Task: estimate the r2SCAN+rVV10 result for a hexagonal Zr₅Ge₃(0001)/tetragonal MoSi₂(110) stack.
Answer: work of separation per unit area 3.21 J/m^2, shortest film–substrate distance 2.35 angstrom and ΔΦ (Zr₅Ge₃ relative to MoSi₂) -1.32 eV

Task: estimate the r2SCAN+rVV10 with HSE06 band edges result for R3m GeTe(11-20) on C2/c Bi2Ti4O11(201).
Answer: barrier height for holes going from GeTe to Bi₂Ti₄O₁₁ 3.23 eV and barrier height for electrons going from Bi₂Ti₄O₁₁ to GeTe 0.38 eV

Q: What does r2SCAN+rVV10 give for Pm-3m YAg(110) on R-3m SrZrN2(10-14) (remark: this method failed a lab check: work of separation)?
A: The work of separation per unit area is 1.49 J/m^2.

Task: estimate the r2SCAN+rVV10 result for a tetragonal Hf₂Si(101)/trigonal SrMg₂Sb₂(0001) stack.
Answer: shortest film–substrate distance 2.61 angstrom and interfacial dipole energy 0.22 eV

Task: estimate the r2SCAN with HSE06 band edges result for CrHf on HfSiO₄ (remark: a learned potential made the glass; doubtful).
Answer: p-type Schottky barrier 4.853 eV

Q: What does r2SCAN+rVV10 with HSE06 band edges give for the tetragonal ZnSiAs₂(110)/cubic Ge(110) interface (remark: not checked against measurements)?
A: The barrier height for holes going from ZnSiAs₂ to Ge is -0.79 eV and the barrier height for electrons going from Ge to ZnSiAs₂ is 0.23 eV.

Q: What does r2SCAN+rVV10 give for Cr(110) deposited on SrO-terminated cubic perovskite-structured SrTiO₃(001) (remark: this method failed a lab check: a work of adhesion's change between two substrates)?
A: The interface separation energy is 1.01 J/m^2, the effective work of adhesion min(W_sep, 2γ_metal) is 1.01 J/m^2 and the Young contact angle θ_Y is 133 °.

Q: What does r2SCAN+rVV10 give for a bcc Cr(100)/tetragonal TaO₂(100) stack?
A: The shortest film–substrate distance is 1.87 angstrom and the ΔΦ (Cr relative to TaO₂) is -0.47 eV.

Q: What does r2SCAN+rVV10 give for I4/mcm Cr5B3(101) on F-43m CdS(110)?
A: The shortest film–substrate distance is 1.92 angstrom and the interfacial dipole energy is -0.10 eV.

Q: What does r2SCAN give for crystalline Mo₃TiN₄ on ZrO₂, with 4.5 interfacial O atoms per nm² (remark: a learned potential made the glass; this method failed its lab check)?
A: The effective work function is 5.005 eV.

Task: estimate the dielectric-dependent PBE0 result for amorphous BaO on Si (remark: a learned potential made the glass; this method failed its lab check).
Answer: computed E_g (insulator) 3.696 eV

Q: What does r2SCAN+rVV10 give for a SnSe(010) [Cmcm]/half-Heusler NdPdBi(100) stack?
A: The work of separation per unit area is 0.87 J/m^2, the shortest film–substrate distance is 2.57 angstrom and the interfacial dipole energy is -0.01 eV.

Task: estimate the r2SCAN+rVV10 result for a tetragonal MoO₂(100)/tetragonal CuGaSe₂(103) stack.
Answer: shortest film–substrate distance 1.88 angstrom and interfacial dipole energy 0.59 eV

Q: What does r2SCAN+rVV10 with HSE06 band edges give for Sc(0001) deposited on fluorite-structured BaF₂(111)?
A: The n-type Schottky barrier is 1.64 eV.

Task: estimate the r2SCAN with hybrid band edges result for the Hf₀.₉P₀.₁O₂.₀₅–GaN interface (remark: a learned potential made the glass).
Answer: valence-edge offset (barrier for holes) 1.061 eV

Q: What does r2SCAN give for La/InGaAs₂(001)?
A: The specific interfacial energy is -3.96 J/m^2.